DFT results

formula, symmetry, method, remark, E_form [eV per atom]
SrPb3Se4, Cmmm, PET-OMat-S (machine-learned potential), -, -0.94
hexagonal AlGaV4N2, P-6m2, HSE06 hybrid DFT, -, -0.84
orthorhombic AuAgPd2Sc2, Amm2, RPA@r2SCAN, -, -0.73
hexagonal AlMgY, P-62m, DFT-LDA, doubtful: it includes the strain energy of another functional's geometry, -0.17
orthorhombic RhHfSi2, Pmn2_1, DFT (PBEsol), -, -0.80
tetragonal In3WTi4, P4/mmm, rev-vdW-DF2, doubtful: it includes the strain energy of another functional's geometry, -0.13
orthorhombic V2W2CN3, Cmmm, r2SCAN meta-GGA, -, -0.41
tetragonal ZnRu4La2Ge3, P-4m2, AM05, doubtful: it includes the strain energy of another functional's geometry, -0.42